DFT results

1. oxygen vacancy with incorporated fluorine near the interface between amorphous ZrO2 and the amorphous Al2O3 beneath it, 0.1 Å from interface 1 on the amorphous Al2O3 side: r²SCAN (remark: one site in one model; the glass itself may hold the carrier; the same calculation in HSE06 missed its lab check) trap energy ET − EV for the +1/0 transition, with respect to the a-ZrO2 valence band 3.85 eV